InAl2GaP2Sb2 in Pm was studied in MS0, where its hole mass (harmonic mean over directions) equals 0.239 m_e. CdZn3S2Se2 in P3m1 was studied in AM05+U, where its hole mass (harmonic mean over directions) equals 0.344 m_e. Within MGGAC, KRbCa2AsSb in P4mm (remark: doubtful) is found to have a hole mass (harmonic mean over directions) of 3.771 m_e. Within r2SCAN, TlCdRhBr6 in P312 is found to have a hole mass (harmonic mean over directions) of 3.086 m_e. Within PBEsol, NaK2TlBr4 in Cmmm is found to have a hole mass (harmonic mean over directions) of 1.997 m_e, a shear modulus (Hill average) of 8.46 GPa, a Young's modulus (Hill average) of 21.92 GPa, a highest zone-centre vibration of the computed cell of 148.4 cm⁻¹, an energy of mixing from NaTl3Br4 and NaK3Br4 in the Cmmm structure of -3.522 meV/atom and a Poisson's ratio (Hill average) of 0.295. Within HSE06, KCoSe2 in R3m (remark: doubtful) is found to have a hole mass (harmonic mean over directions) of 0.593 m_e. Within PBEsol, CsRbSnBrCl3I2 in C2 is found to have a hole mass (harmonic mean over directions) of 1.087 m_e, a shear modulus (Hill average) of 4.13 GPa, a Young's modulus (Hill average) of 10.93 GPa, a highest zone-centre vibration of the computed cell of 271.7 cm⁻¹, a Poisson's ratio (Hill average) of 0.322 and a longitudinal speed of sound in a polycrystal of 1.970 km/s. Rh4Sb3AsSe4 in R3 was studied in optB86b-vdW, where its hole mass (harmonic mean over directions) equals 0.332 m_e. CsScCdF6 in P312 was studied in r2SCAN (remark: doubtful), where its hole mass (harmonic mean over directions) equals 6.806 m_e. Within PBEsol, BeHgS2 in Pmc2_1 is found to have a hole mass (harmonic mean over directions) of 0.442 m_e, a shear modulus (Hill average) of 32.20 GPa, a Young's modulus (Hill average) of 84.53 GPa, a Poisson's ratio (Hill average) of 0.313 and a longitudinal speed of sound in a polycrystal of 4.435 km/s. PbLaAuSeTe2 in Cmcm was studied in r2SCAN, where its hole mass (harmonic mean over directions) equals 0.529 m_e. Within PBEsol, AgCaYF6 in P3 (remark: doubtful) is found to have a hole mass (harmonic mean over directions) of 6.137 m_e. IrBiP in P2_1/c was studied in HSE06, where its hole mass (harmonic mean over directions) equals 0.344 m_e. MgHgSnPbP4 in I-4 was studied in HISS+SOC, where its hole mass (harmonic mean over directions) equals 0.204 m_e and its energy of mixing from MgHgSn2P4 and MgHgPb2P4 in the I-4 structure equals 0.728 meV/atom. RbCsIn2Se4 in P-6m2 was studied in LDA, where its hole mass (harmonic mean over directions) equals 0.621 m_e. Within r2SCAN, Rb2PdOSe in Imm2 is found to have a hole mass (harmonic mean over directions) of 1.451 m_e. Sc2ZnGeN4 in I-4 was studied in r²SCAN+D3(BJ)-ATM (remark: doubtful), where its hole mass (harmonic mean over directions) equals 3.301 m_e. ScIn2BN4 in C2/m was studied in PBEsol (remark: doubtful), where its hole mass (harmonic mean over directions) equals 0.668 m_e. Within TASK, HgZn3SeTe3 in Amm2 is found to have a hole mass (harmonic mean over directions) of 0.240 m_e. Within SCAN, K4CdBi2 in R-3m (remark: doubtful) is found to have a hole mass (harmonic mean over directions) of 1.343 m_e. KGaGeSe2S2 in C2 was studied in r²SCAN+D3(BJ), where its hole mass (harmonic mean over directions) equals 1.571 m_e and its highest zone-centre vibration of the computed cell equals 388.3 cm⁻¹. Within TASK, NaCuHgSiSSe3 in P1 (remark: doubtful) is found to have a hole mass (harmonic mean over directions) of 1.891 m_e. Within r2SCAN, KMg4Sb3 in P4/mmm is found to have a hole mass (harmonic mean over directions) of 0.488 m_e. Within TASK, Na3Ba2CaP2Sb in Amm2 is found to have a hole mass (harmonic mean over directions) of 0.562 m_e.